When YTeH in P6_3/mmc, No. 194 is calculated with TASK, the electron effective mass m* is 0.37 m_0. When Ag2CdSiS2Se2 in Fmm2 is calculated with DFT (PBEsol), the electron effective mass m* is 0.11 m_0. We ran DFT (r2SCAN) on NaSrP in F-43m and found that its electron effective mass m* is 0.24 m_0. We ran DFT (r2SCAN) on SrNbF7 in P21/m (remark: doubtful) and found that its electron effective mass m* is 9.09 m_0. We ran r²SCAN-L on InSb3N2As2 in P3m1 and found that its electron effective mass m* is 0.62 m_0. When La2Mn2O3Te2 in Immm, No. 71 is calculated with TASK, the electron effective mass m* is 1.01 m_0. When Ag2AlBO4 in I-4, No. 82 is calculated with DFT (LDA), the electron effective mass m* is 0.39 m_0. When NaGaGeS4 in I-4 is calculated with SCAN, the electron effective mass m* is 0.48 m_0.